Simulation summary

Q: What does SCAN give for NbIrAgAl (P42/mmc) (on the lattice of NbIrCuAl)?
A: The N(E) within ~0.2 eV of EF is 0.412 states/eV per atom.

Q: What does LAK give for hexagonal BSe (boron monoselenide) (P6_3/mmc, no. 194)?
A: The N(E) within ~0.2 eV of EF is 0.167 states/eV per atom and the mean Fermi speed is 11.24 10⁵ m/s.

Task: estimate the DFT-PBEsol result for tetragonal Ti4NiRh (P4/mmm, no. 123) (ε_biax = -1% in the (001) plane) (remark: doubtful: the average over energy may be far from the value at the Fermi level itself, and can even change the other way).
Answer: N(E) within ~0.2 eV of EF 0.674 states/eV per atom

Q: What does rev-vdW-DF2+SOC give for tetragonal ZrTa2Fe3 (P4/mmm, no. 123)?
A: The N(E) within ~0.2 eV of EF is 0.807 states/eV per atom, the maximum site-projected spin moment is 0.841 Bohr magnetons and the magnitude of the largest atomic orbital magnetic moment is 0.026 Bohr magnetons.

Q: What does DFT-HSE06 give for tetragonal CuBeSe2 (I-42d, no. 122)?
A: The N(E) within ~0.2 eV of EF is 0.515 states/eV per atom.

Q: What does WC give for Sc4AsSe3 (Cmmm) (+1.5% uniaxial strain along [010])?
A: The N(E) within ~0.2 eV of EF is 0.506 states/eV per atom.

Task: estimate the DFT (LDA) result for FeB-type titanium monosilicide (under +3.6% shear between [001] and [100]).
Answer: N(E) within ~0.2 eV of EF 0.326 states/eV per atom

Task: estimate the DFT (LDA) result for tetragonal CuSnBi2 (I-42d, no. 122).
Answer: N(E) within ~0.2 eV of EF 0.515 states/eV per atom